First-principles data

With DFT-LDA, we obtain for ReMo2TaS8 (Pmm2) (+2% biaxial strain in the (010) plane) (remark: doubtful) an electron effective mass of 1.03 electron masses.
With GGA-PBEsol, we obtain for CaLa$_{2}$NbO$_{6}$ (P2$_{1}$/c) (remark: doubtful) a density of states within about 0.4 eV of the Fermi level of 0.394 states/eV per atom.
With PW91, we obtain for TaNbAl$_{6}$ (C2/m) (at p = 8 GPa) a density of states within about 0.2 eV of the Fermi level of 0.124 states/eV per atom.
Calculations on Ag$_{3}$Cu$_{3}$Sn$_{2}$ (P-6m2) (ε_[1-100] = +1.2%, uniaxial) with GGA-PBEsol yield a volume of 16.2 Å³ per atom.